First-principles data

| compound | symmetry | system | method | remark | result |
|---|---|---|---|---|---|
| ζ-niobia | - | point defect P_Nb | r2SCAN with HSE06 band edges | a charge may not be stable; the host's gap is unsure; the carriers probably lie mostly on the host's atoms | (2−/0) defect level above the top of the valence band 3.93 eV; (2−/0) defect level below the bottom of the conduction band 0.13 eV |
| rutile magnesium fluoride | P42/mnm | point defect O_i | r2SCAN with HSE06 band edges | a lower state may be missing; the guest may have taken a host atom's site; the host's gap may be too narrow | (2−/1−) defect level above the top of the valence band 5.83 eV; (2−/1−) defect level below the bottom of the conduction band 3.63 eV |
| F_ad on free-standing ML SnO | - | - | dielectric-dependent range-separated hybrid r2SCAN | one charge is never the lowest in HSE06 (negative U); such values missed their lab check | (0/1+) defect level above the top of the valence band 2.74 eV; (0/1+) defect level below the bottom of the conduction band 2.88 eV; (+1/0) transition level referenced to vacuum -4.32 eV; (1−/0) defect level above the top of the valence band 1.98 eV; (1−/0) defect level below the bottom of the conduction band 3.64 eV; (0/-1) transition level referenced to vacuum -5.08 eV |
| CuAu-I ordered InGaAs2 | P-4m2 | point defect V_Ga, total magnetic moment 1 μB for q = -2 and 0 μB for q = -3 | HISS | this method missed its lab check | (3−/2−) defect level above the top of the valence band 0.77 eV; (3−/2−) defect level below the bottom of the conduction band 0.18 eV |
| hawleyite (cadmium(II) sulfide) | - | point defect As_Cd | HSE06 + a hydrogenic model with r2SCAN's band mass | - | (0/1+) defect level above the top of the valence band 2.08 eV; (0/1+) defect level below the bottom of the conduction band 0.03 eV |
| additional indium atom in an amorphous Si-rich SiN:H matrix with 13 atomic percent hydrogen | - | average of the lowest-energy sites of the cells | r2SCAN | not checked against measurements; the glass is a bond-switching model; charge or spin leaves the guest in some cells | (0/1+) defect level above the top of the valence band 1.75 eV |
| S substitutional at the Mo site of freestanding single-layer 2H-MoS2 | - | - | r2SCAN+rVV10 | such values missed their lab check | (0/1+) defect level above the top of the valence band 0.03 eV; (0/1+) defect level below the bottom of the conduction band 1.73 eV; (+1/0) transition level referenced to vacuum -6.13 eV; (1−/0) defect level above the top of the valence band 1.38 eV; (1−/0) defect level below the bottom of the conduction band 0.39 eV; (0/-1) transition level referenced to vacuum -4.79 eV |
| HfZrO4 | Pc | vacancy of Zr, net spin 0 μB at charge -2 and 1 μB at charge -3, in a metastable form at charge -3 | DD-r2SCAN | one charge is never the lowest (negative U) | (3−/2−) defect level above the top of the valence band 2.27 eV; (3−/2−) defect level below the bottom of the conduction band 4.06 eV |